{"compound": "Ti3Pt2PdZn2Al", "space_group": "Amm2", "system": "(010) surface, 12.8 Å film", "method": "PBEsol", "work function Φ [eV]": 4.49}
{"compound": "Ta4Al2CN", "space_group": "P-3m1", "system": "neutral point defect V_N, 32-atom supercell", "method": "r²SCAN", "electronic density of states near the Fermi level (within about 0.4 eV) [states/eV per atom]": 0.354}
{"compound": "B2 RuAl", "system": "point defect Ti_Ru, substitution level 1/16", "method": "HSE06", "remark": "doubtful: it includes the strain energy of another functional's geometry", "substitution energy E_sub [eV]": -0.47}
{"compound": "ordered Sn0.625Ge0.375O", "space_group": "Pmm2", "method": "GW (G0W0@r2SCAN)", "calculated lowest direct band-gap energy E_dir [eV]": 0.609}
{"compound": "Sc4BBrCl4", "space_group": "C2/m", "method": "r2SCAN+SOC", "remark": "doubtful: it includes the strain energy of another functional's geometry", "formation energy per atom [eV atom⁻¹]": -1.87}
{"compound": "HfZr4C4", "space_group": "I4/m", "method": "PET-MAD-S 1.6 (machine-learned potential)", "bulk modulus K [GPa]": 167}
{"compound": "Sc2Zr3Ni2", "space_group": "C2/m", "system": "(110) surface, 9.3 Å film", "method": "r²SCAN", "surface formation energy [J/m^2]": 1.73}
{"compound": "Au5Sn2Sb2", "space_group": "C2/m", "method": "PBEsol", "Debye temperature from elastic constants [K]": 129.8}
{"compound": "In2CoNiSb2", "space_group": "R3m", "system": "(11-20) face, t_film = 6.5 Å", "method": "HSE06", "electronic density of states near the Fermi level (within about 0.2 eV) [states/eV per atom]": 0.516}
{"compound": "Hf4TiN4", "space_group": "I4/m", "system": "(001) face, t_film = 9.0 Å", "method": "r²SCAN", "calculated band-gap energy [eV]": 0.00}
{"compound": "InCu3O2", "space_group": "Ibam", "system": "neutral point defect Cu_In, 36 atoms per supercell, pure elements as reference", "method": "r²SCAN", "defect formation enthalpy ΔH_f [eV]": 0.61}
{"compound": "Sn2SiSe2S2", "space_group": "Cm", "method": "HSE06", "remark": "doubtful: the cells may differ in a second way, such as a distortion that only some of them made, so their differences needn't come from the stated change", "calculated band-gap energy [eV]": 1.84}
{"compound": "PrCo2B2", "space_group": "I4/mmm", "method": "PBEsol+DMFT", "largest long-lived d-shell local moment in the paramagnetic state [μB]": 0.053, "largest instantaneous d-electron local moment [μB]": 1.412, "quasiparticle mass enhancement": 1.152}
{"compound": "Mg3Pd3Ga2", "space_group": "Cmcm", "system": "(001) surface, 13.1 Å film", "method": "HSE03", "electronic density of states near the Fermi level (within about 0.2 eV) [states/eV per atom]": 0.302}
{"compound": "Ca2CdAsBi", "space_group": "Cmc21", "method": "PBEsol", "average volume per atom [Å3/atom]": 27.6}
{"compound": "Cs5CuSb2", "space_group": "R-3m", "system": "neutral point defect V_Sb, 32-atom supercell", "method": "LDA", "remark": "doubtful", "total magnetic moment per cell [μB]": 0.499, "maximum local spin moment [μB]": 0.132}